First-principles data

compound  space group  system  functional  remark  result
GaAl5N6  P3m1  neutral vacant N site (site 4 of 6), cell size N_atoms = 48  r²SCAN  -  computed occupied-unoccupied gap 0.000 eV
CuHg2BSe4  I-4  Cd atom occupying a Cu lattice site, 1/5 substitution  GGA-PBEsol  -  computed occupied-unoccupied gap 0.000 eV
In3Ga5Se4S4  P3m1  Bi atom occupying a Se lattice site (site 4 of 4), 1/12 substitution  LDA  -  computed occupied-unoccupied gap 0.000 eV
CaAgRhH6  F-43m  Mn atom occupying a Rh lattice site, 1/4 substitution  B1WC  -  computed occupied-unoccupied gap 2.076 eV; net spin magnetic moment per cell 2 μB; largest atomic spin magnetic moment 2.062 μB
Ga4BAs5  R3m  Si atom occupying a B lattice site, 1/4 substitution  HSE  -  computed occupied-unoccupied gap 0.000 eV
Sc3GaN4  Cmmm  neutral vacant N site (next to 1 Ga and 5 Sc), cell size N_atoms = 32  GGA-PBEsol  -  computed occupied-unoccupied gap 0.000 eV
CuMoO4-III  P-1  Se atom occupying a Cu lattice site, 1/4 substitution  HISS  not the ground state  computed occupied-unoccupied gap 1.339 eV; net spin magnetic moment per cell 1 μB; largest atomic spin magnetic moment 0.819 μB
InAl2As2Sb  P3m1  -  N12  -  computed occupied-unoccupied gap 0.000 eV
Ag2ZnSnSTe3  Cm  As atom occupying a Te lattice site (site 2 of 2), 1/12 substitution  HSE  -  computed occupied-unoccupied gap 0.000 eV
Ca4IrO6  R-3c  Fe substituting for Ir, 1 in 4  SOGGA11  -  computed occupied-unoccupied gap 0.000 eV
CsYZnTe3  Cmcm  Ni atom occupying a Zn lattice site, 1/6 substitution  HSE  -  computed occupied-unoccupied gap 1.296 eV; net spin magnetic moment per cell 2 μB; largest atomic spin magnetic moment 1.480 μB
HfZrSn2Se8  P-3m1  P atom occupying a Se lattice site (site 2 of 4), 1/24 substitution  rev-vdW-DF2  doubtful: the moment doesn't fit the electron count, so bands are partly filled on this k-mesh  computed occupied-unoccupied gap 0.000 eV